DFT results

formula & symmetry & system & method & remark & transition level above the valence band top at -2% biaxial strain in the (001) plane (+1/0) [eV] & transition level above the valence band top at +2% biaxial strain in the (001) plane (+1/0) [eV] \\
\hline
4H-SiC & P6$_3$mc & N$_{i}$–Ti$_{Si}$ pair, global-minimum configuration found for each charge state & HSE06 hybrid DFT & the spin is unsure; its two charges lie on unlike sites or axes; a charge isn't stable at this strain; not checked against measurements & 1.167 & -0.159 \\